Compound; Space group; Functional; Result
Mg₃CuAl₃Ge₂; P6̄2m; PET-OMat-S (machine-learned potential); "shear modulus (Hill average) 33.79 GPa; Young's modulus (Hill average) 87.19 GPa; elastic constant C11 120.8 GPa; elastic constant C12 57.53 GPa; elastic constant C13 37.81 GPa; elastic constant C33 117.8 GPa"
K₂YScTe₈; P422; PET-OMat-S (machine-learned potential); "shear modulus (Hill average) 15.35 GPa; Young's modulus (Hill average) 38.66 GPa; highest zone-centre vibration of the computed cell 188.7 cm⁻¹; energy of mixing from KScTe4 and KYTe4 in the P4/nbm structure -0.415 meV/atom; Poisson's ratio (Hill average) 0.260; longitudinal speed of sound in a polycrystal 3.071 km/s"
HfTi₃Ta₄Si₄; Amm2; PET-OMAD-S (machine-learned potential); "shear modulus (Hill average) 46.72 GPa; Young's modulus (Hill average) 127.5 GPa; highest zone-centre vibration of the computed cell 396.1 cm⁻¹; energy of mixing from TiTaSi and HfTaSi in the I4/mmm structure 8.123 meV/atom; Poisson's ratio (Hill average) 0.364; longitudinal speed of sound in a polycrystal 4.757 km/s"
Cd₂HgS₂Te; Imm2; PBEsol; "shear modulus (Hill average) 15.60 GPa; Young's modulus (Hill average) 42.62 GPa; Poisson's ratio (Hill average) 0.366; longitudinal speed of sound in a polycrystal 3.461 km/s; transverse speed of sound in a polycrystal 1.591 km/s; elastic Debye temperature 176.3 K"